DFT results

- Li2CdSiO4 (C2/m), -2.4% biaxial strain in the (001) plane: PBE m_h* (harmonic average over directions) 1.243 mₑ, E_strain 8.124 meV atom⁻¹, avg. in-plane stress (+ = tension) -5.675 GPa